Simulation summary

monazite-type bismuth phosphate, temperature: 300 by DFT-HSE06 → κ<sub>ph</sub> at room temperature along the most thermally conductive direction, from the BTE at the HSE06 level 1.52 W m-1 K-1, isotropic average of κ<sub>l</sub> at room temperature in the absence of isotopic disorder (HSE06 Boltzmann transport calculation) 1.22 W m-1 K-1, HSE06-BTE ratio of four-phonon to total scattering for heat-conducting modes at room temperature 15.7 %, phonon mean-free-path at a normalised accumulated thermal conductivity of 0.5 at room temperature (Peierls–Boltzmann equation, HSE06) 1.4 nm, phonon thermal conductivity along a at room temperature from the BTE with HSE06 force constants 1.48 W m-1 K-1, κ<sub>L</sub> along b at room temperature (BTE, HSE06) 1.13 W m-1 K-1
In2AlP3 [I-4m2] by DFT-HSE06 → κ<sub>ph</sub> at room temperature along the most thermally conductive direction, from the BTE at the HSE06 level 40.48 W m-1 K-1, HSE06 isotope effect P = κ<sub>pure</sub>/κ<sub>nat</sub> − 1 on the lattice thermal conductivity at room temperature 0.28 %
monoclinic gallium(III) selenide by DFT-HSE06 → κ<sub>ph</sub> at room temperature along the most thermally conductive direction, from the BTE at the HSE06 level 6.32 W m-1 K-1, HSE06 isotope effect P = κ<sub>pure</sub>/κ<sub>nat</sub> − 1 on the lattice thermal conductivity at room temperature 1.94 %
N<sub>3</sub>ScY<sub>2</sub> [P-3m1] by DFT-HSE06 → κ<sub>ph</sub> at room temperature along the most thermally conductive direction, from the BTE at the HSE06 level 12.73 W m-1 K-1, κ<sub>L</sub>/κ<sub>L</sub>,bulk for a grain size of 50 nm (HSE06, 300 K) 62.2 %
Pd<sub>2</sub>Se<sub>3</sub>Tl [P-3m1], temperature: 300 by DFT-HSE06 → κ<sub>ph</sub> at room temperature along the most thermally conductive direction, from the BTE at the HSE06 level 1.44 W m-1 K-1, isotropic average of κ<sub>l</sub> at room temperature in the absence of isotopic disorder (HSE06 Boltzmann transport calculation) 1.10 W m-1 K-1, HSE06-BTE ratio of four-phonon to total scattering for heat-conducting modes at room temperature 21.8 %, phonon mean-free-path at a normalised accumulated thermal conductivity of 0.5 at room temperature (Peierls–Boltzmann equation, HSE06) 7.7 nm, phonon thermal conductivity along a at room temperature from the BTE with HSE06 force constants 1.44 W m-1 K-1, κ<sub>L</sub> along b at room temperature (BTE, HSE06) 1.44 W m-1 K-1
CaO<sub>6</sub>Sr<sub>2</sub>W [P2<sub>1</sub>/c] by DFT-HSE06 → κ<sub>ph</sub> at room temperature along the most thermally conductive direction, from the BTE at the HSE06 level 2.81 W m-1 K-1
ZnPtO3 [R3c], temperature: 300 by DFT-HSE06 → κ<sub>ph</sub> at room temperature along the most thermally conductive direction, from the BTE at the HSE06 level 18.56 W m-1 K-1, isotropic average of κ<sub>l</sub> at room temperature in the absence of isotopic disorder (HSE06 Boltzmann transport calculation) 18.16 W m-1 K-1, HSE06-BTE ratio of four-phonon to total scattering for heat-conducting modes at room temperature 7.4 %, phonon mean-free-path at a normalised accumulated thermal conductivity of 0.5 at room temperature (Peierls–Boltzmann equation, HSE06) 124.8 nm, phonon thermal conductivity along a at room temperature from the BTE with HSE06 force constants 17.62 W m-1 K-1, κ<sub>L</sub> along b at room temperature (BTE, HSE06) 17.62 W m-1 K-1
Ga<sub>4</sub>GeSb<sub>2</sub>Te [I-42m], temperature: 300 by DFT-HSE06 → κ<sub>ph</sub> at room temperature along the most thermally conductive direction, from the BTE at the HSE06 level 13.49 W m-1 K-1, isotropic average of κ<sub>l</sub> at room temperature in the absence of isotopic disorder (HSE06 Boltzmann transport calculation) 13.30 W m-1 K-1, HSE06-BTE ratio of four-phonon to total scattering for heat-conducting modes at room temperature 10.2 %, phonon mean-free-path at a normalised accumulated thermal conductivity of 0.5 at room temperature (Peierls–Boltzmann equation, HSE06) 128.7 nm, phonon thermal conductivity along a at room temperature from the BTE with HSE06 force constants 13.49 W m-1 K-1, κ<sub>L</sub> along b at room temperature (BTE, HSE06) 13.49 W m-1 K-1
Cs<sub>2</sub>Mg<sub>3</sub>P<sub>4</sub>Sn [Cm], temperature: 300 by DFT-HSE06 → κ<sub>ph</sub> at room temperature along the most thermally conductive direction, from the BTE at the HSE06 level 3.20 W m-1 K-1, isotropic average of κ<sub>l</sub> at room temperature in the absence of isotopic disorder (HSE06 Boltzmann transport calculation) 2.16 W m-1 K-1, HSE06-BTE ratio of four-phonon to total scattering for heat-conducting modes at room temperature 10.5 %, phonon mean-free-path at a normalised accumulated thermal conductivity of 0.5 at room temperature (Peierls–Boltzmann equation, HSE06) 28.3 nm, phonon thermal conductivity along a at room temperature from the BTE with HSE06 force constants 1.36 W m-1 K-1, κ<sub>L</sub> along b at room temperature (BTE, HSE06) 3.20 W m-1 K-1
Ca<sub>4</sub>HgSe<sub>5</sub> [R3m] by DFT-HSE06 → κ<sub>ph</sub> at room temperature along the most thermally conductive direction, from the BTE at the HSE06 level 1.79 W m-1 K-1
Li2VF4 [Imma], temperature: 300 by DFT-HSE06 (remark: without scattering by spins) → κ<sub>ph</sub> at room temperature along the most thermally conductive direction, from the BTE at the HSE06 level 5.50 W m-1 K-1, isotropic average of κ<sub>l</sub> at room temperature in the absence of isotopic disorder (HSE06 Boltzmann transport calculation) 4.33 W m-1 K-1, phonon thermal conductivity along a at room temperature from the BTE with HSE06 force constants 3.52 W m-1 K-1, κ<sub>L</sub> along b at room temperature (BTE, HSE06) 5.50 W m-1 K-1, κ<sub>L</sub> along c at room temperature (HSE06, phonon BTE) 3.96 W m-1 K-1
AgCd<sub>2</sub>InS<sub>4</sub> [Pmn2<sub>1</sub>], temperature: 300 by DFT-HSE06 → κ<sub>ph</sub> at room temperature along the most thermally conductive direction, from the BTE at the HSE06 level 3.60 W m-1 K-1, isotropic average of κ<sub>l</sub> at room temperature in the absence of isotopic disorder (HSE06 Boltzmann transport calculation) 3.47 W m-1 K-1, HSE06-BTE ratio of four-phonon to total scattering for heat-conducting modes at room temperature 29.7 %, phonon mean-free-path at a normalised accumulated thermal conductivity of 0.5 at room temperature (Peierls–Boltzmann equation, HSE06) 126.6 nm, phonon thermal conductivity along a at room temperature from the BTE with HSE06 force constants 3.40 W m-1 K-1, κ<sub>L</sub> along b at room temperature (BTE, HSE06) 3.34 W m-1 K-1
wurtzite cadmium telluride, temperature: 300 by DFT-HSE06 → κ<sub>ph</sub> at room temperature along the most thermally conductive direction, from the BTE at the HSE06 level 6.20 W m-1 K-1, isotropic average of κ<sub>l</sub> at room temperature in the absence of isotopic disorder (HSE06 Boltzmann transport calculation) 5.74 W m-1 K-1, HSE06-BTE ratio of four-phonon to total scattering for heat-conducting modes at room temperature 26.1 %, phonon mean-free-path at a normalised accumulated thermal conductivity of 0.5 at room temperature (Peierls–Boltzmann equation, HSE06) 141.4 nm, phonon thermal conductivity along a at room temperature from the BTE with HSE06 force constants 5.40 W m-1 K-1, κ<sub>L</sub> along b at room temperature (BTE, HSE06) 5.40 W m-1 K-1 [measured: CdTe (F-43m): thermal conductivity = 0.06 W/(cm K) (298 K, approximate value)]
ZrSeS [P3m1], temperature: 300 by HSE06+D3 → κ<sub>ph</sub> at room temperature along the most thermally conductive direction, from the BTE at the HSE06 level 13.78 W m-1 K-1, isotropic average of κ<sub>l</sub> at room temperature in the absence of isotopic disorder (HSE06 Boltzmann transport calculation) 10.87 W m-1 K-1, HSE06-BTE ratio of four-phonon to total scattering for heat-conducting modes at room temperature 6.0 %, phonon mean-free-path at a normalised accumulated thermal conductivity of 0.5 at room temperature (Peierls–Boltzmann equation, HSE06) 58.5 nm, phonon thermal conductivity along a at room temperature from the BTE with HSE06 force constants 13.78 W m-1 K-1, κ<sub>L</sub> along b at room temperature (BTE, HSE06) 13.78 W m-1 K-1
Cu<sub>2</sub>GeMgTe<sub>4</sub> [I-42m] by DFT-HSE06 → κ<sub>ph</sub> at room temperature along the most thermally conductive direction, from the BTE at the HSE06 level 6.03 W m-1 K-1
Ga2GeO5 [Pnnm], temperature: 300 by DFT-HSE06 → κ<sub>ph</sub> at room temperature along the most thermally conductive direction, from the BTE at the HSE06 level 5.41 W m-1 K-1, isotropic average of κ<sub>l</sub> at room temperature in the absence of isotopic disorder (HSE06 Boltzmann transport calculation) 4.33 W m-1 K-1, HSE06-BTE ratio of four-phonon to total scattering for heat-conducting modes at room temperature 13.0 %, phonon mean-free-path at a normalised accumulated thermal conductivity of 0.5 at room temperature (Peierls–Boltzmann equation, HSE06) 35.8 nm, phonon thermal conductivity along a at room temperature from the BTE with HSE06 force constants 3.13 W m-1 K-1, κ<sub>L</sub> along b at room temperature (BTE, HSE06) 4.33 W m-1 K-1